Simulation summary

compound	space group	system	theory	remark	bulk modulus [GPa]	measured
SrNiO2	P4/mmm	-	PET-OMat-S (machine-learned potential)	-	96	-
CoCuRu$_{2}$Ti$_{4}$	Amm2	-	PET-OMat-S (machine-learned potential)	-	168	-
monoclinic AsFI₂	Cm	-	rev-vdW-DF2	-	11	-
SrPbTe2	P4/mmm	on the lattice of CaPbTe2	SG4	-	54	-
Co$_{7}$Pd$_{2}$Y$_{3}$	R$\bar{3}$m	-	SevenNet-0 (machine-learned potential)	-	117	-
MnFeCo3Ni3	Amm2	-	PET-OMat-S (machine-learned potential)	-	168	-
La$_{2}$O$_{6}$SrTi	R$\bar{3}$	-	r2SCAN	-	110	-
Ag$_{4}$AlMg$_{5}$	P4/mmm	-	MACE-MPA-0 (machine-learned potential)	-	55	-
Fe$_{2}$InSi	P4/mmm	-	r2SCAN	doubtful: it relaxed to a cell whose proportions differ from the given one's by over 8%	130	-
CdCu$_{2}$Se$_{2}$SiTe$_{2}$	Fmm2	-	MACE-MPA-0 (machine-learned potential)	-	49	-
FeHf$_{5}$Zn$_{4}$	P4/mmm	-	LDA	-	145	-
Al$_{3}$FeHf$_{3}$Pt$_{2}$	P$\bar{6}$2m	-	PBEsol	-	168	-
Ge$_{4}$Sc$_{2}$Y	Immm	in the unit cell of YSc$_{2}$Si$_{4}$	r2SCAN	-	122	-
NaCl-type barium sulphide	-	-	PBEsol	-	46	bulk modulus = 55.1 GPa (diamond-anvil powder XRD)
As$_{2}$SbSn$_{4}$	Ama2	-	PET-OMat-S (machine-learned potential)	-	29	-
ordered CuAl$_{0.5}$Ga$_{0.5}$O$_{2}$	R$\bar{3}$m	-	PBEsol	-	175	-
Co$_{2}$La$_{3}$N$_{6}$	I4/mmm	-	PET-OMat-S (machine-learned potential)	-	142	-
AgSiY	P6$_{3}$/mmc	-	PBEsol	-	96	-
MnPt$_{5}$Zn$_{4}$	P4/mmm	-	MACE-MPA-0 (machine-learned potential)	-	178	-
Hf3TaN	Pm-3m	-	PBEsol	-	183	-
CoFe$_{5}$Ni	R3m	-	MEAM (force field)	-	183	-
cubic Er₃PbB	Pm3̄m	-	PET-OMat-S (machine-learned potential)	-	65	-
CdInLi$_{2}$	Fm$\bar{3}$m	-	SevenNet-0 (machine-learned potential)	-	28	-
CaInRh	Pnma	-	PBEsol	-	79	-